Calculated properties

Formula	Space group	System	Functional	Remark	Result	experiment
cotunnite HfO2	Pnma	-	LDA	-	computed largest gap near E$_F$ 3.255 eV; computed ε(lowest unoccupied) − ε(highest occupied) 3.255 eV	HfO2 (amorphous): band gap = 5.7 eV (electron energy loss spectroscopy)
KTaO3	Cmmm	-	HSE06	-	computed largest gap near E$_F$ 3.582 eV; computed ε(lowest unoccupied) − ε(highest occupied) 3.582 eV	KTaO3 (perovskite, Pm-3m): band gap = 3.5 eV
clinopyroxene CaZnGe2O6	C2/c	In substituting for Ge, 1 in 8	DD-RSH-CAM	doubtful	computed largest gap near E$_F$ 3.760 eV	-
MgCdZn4Te6	P3m1	neutral Te vacancy (site 1 of 6), 48-atom cell	r2SCAN0	-	computed largest gap near E$_F$ 2.333 eV; computed ε(lowest unoccupied) − ε(highest occupied) 2.333 eV	-
potassium uranate	I4/mmm, tetragonal	-	HSE06	-	computed largest gap near E$_F$ 3.945 eV; computed ε(lowest unoccupied) − ε(highest occupied) 3.945 eV	-
BaSiO3	P212121	-	HSE06	-	computed largest gap near E$_F$ 6.351 eV; computed ε(lowest unoccupied) − ε(highest occupied) 6.351 eV	-
Na$_2$PdO$_3$	C2/m, monoclinic	neutral Pd vacancy, 36-atom cell	r2SCAN+D3(BJ)-ATM	-	computed largest gap near E$_F$ 1.070 eV; computed ε(lowest unoccupied) − ε(highest occupied) 0.018 eV	-
Ruddlesden-Popper Ba2ZrO4	I4/mmm	Ce substituting for Zr, 1 in 5	HSE06	-	computed largest gap near E$_F$ 4.600 eV; computed ε(lowest unoccupied) − ε(highest occupied) 4.600 eV	-
wurtzite ZnSe	P63mc	W substituting for Zn, 1 in 18	B1WC	doubtful: the k-mesh, or the interpolation on it, may be too coarse	computed largest gap near E$_F$ 0.706 eV; net spin magnetization integrated over the cell 2.004 μ_B; maximum site-projected spin moment 2.007 μ_B	undoped ZnSe (wurtzite, P63mc): band gap = 2.8 eV (0 K, direct)
Ca$_3$Sn$_2$O$_7$	Cmc2$_1$, orthorhombic	-	HSE06	-	computed largest gap near E$_F$ 4.469 eV; computed ε(lowest unoccupied) − ε(highest occupied) 4.469 eV	-
Ge$_3$AsP$_2$	C2/m, monoclinic	Ge-site Sb (next to 1 Ge and 3 P), 1 in 18	SCAN+rVV10	-	computed largest gap near E$_F$ 0.337 eV; computed ε(lowest unoccupied) − ε(highest occupied) 0.000 eV	-
BaSrZnAs$_2$	Cmc2$_1$, orthorhombic	Zn-site Sb, 1 in 6	r²SCAN	-	computed largest gap near E$_F$ 0.658 eV; computed ε(lowest unoccupied) − ε(highest occupied) 0.000 eV	-